First-principles data

Ni5Si (space group Cmmm), neutral Ni vacancy (site 2 of 3), 36-atom cell
functional: HSE06 hybrid DFT
remark: doubtful
net spin moment of the cell: 16.86 μB